First-principles data

When an As dangling bond (backed by two Ga and one As) with O in place of the As near the interface of Al2O3 on As-terminated GaAs(001) (1.2 Å from interface 2 on the GaAs side, bottom As-terminated GaAs(001) surface in contact with Al2O3) is calculated with HISS (remark: one site in one model; shallow levels aren't counted; the defect moves or rebonds away from this site; a nearby site is lower; a lower state of another sort isn't counted; includes a wider rearrangement of the stack), the energetically favoured charge state with E_F at the top of the GaAs valence band is 1 e and the stable charge state at the CBM of GaAs is -2 e.
We ran r2SCAN on a near-interface H interstitial at coherently strained In0.5Ga0.5P on GaAs(001) (depth 0.4 Å in GaAs from interface 1, P-bonded (1) at charge +1, Ga-bonded (1) at charge -1) (remark: one site in one model; shallow levels aren't counted; its depth differs with its charge) and found that its energetically favoured charge state with E_F at the top of the GaAs valence band is 1 e and its stable charge state at the CBM of GaAs is -1 e.